First-principles data

At the PBEsol level, B3N2P in I-4m2 (at 6 GPa) shows a cell volume per atom of 7.4 A^3/atom. At the r2SCAN level, BaPt3Ga2 in P6/mmm, No. 191 shows a cell volume per atom of 19.1 A^3/atom. According to rVV10, Co3Si in P6_3/mmc, No. 194 (+2.4% uniaxial strain parallel to [0001]) has a cell volume per atom of 10.7 A^3/atom. At the mBEEF level, MgCu2Cd in Fm-3m, No. 225 shows a cell volume per atom of 15.3 A^3/atom. At the r2SCAN level, SnHfO3 in R3m (-3% biaxial strain in the (0001) plane) shows a cell volume per atom of 13.9 A^3/atom. At the WC level, MgZn4Se4Te in Imm2, No. 44 shows a cell volume per atom of 24.8 A^3/atom. According to LDA, Ge3Pb2C3 in Fmm2, No. 42 has a cell volume per atom of 16.4 A^3/atom. According to HSE06, NiAg3 in I4/mmm, No. 139 has a cell volume per atom of 15.8 A^3/atom. At the r2SCAN+rVV10 level, Mg2BrI3 in Pm, No. 6 (+1.5% uniaxial strain parallel to [010]) shows a cell volume per atom of 32.8 A^3/atom. At the vdW-DF-cx level, PtPd2Ga in Fmmm, No. 69 shows a cell volume per atom of 14.6 A^3/atom. At the r2SCAN level, HfNiCuIn in F-43m, No. 216 shows a cell volume per atom of 15.5 A^3/atom. According to r2SCAN+rVV10, Ta2NiIrPt2Zn2 in C222, No. 21 ((001) biaxial strain, ε = +1.6%) has a cell volume per atom of 14.8 A^3/atom.